Simulation summary

AlLa₂O₆Sc in I4/m, No. 87
functional: DFT-r2SCAN
epitaxial strain on silicon (001) at the optimal symmetry-conserving lattice match: 1.4 %
minimal coincident interface area (MCIA) with Si(001) at 2% tolerance: 30 Å²
epitaxial strain on Si(001) (best simple symmetry-preserving lattice match): 1.4 %
ε_misfit on Si(001) (best simple lattice match): 1.4 %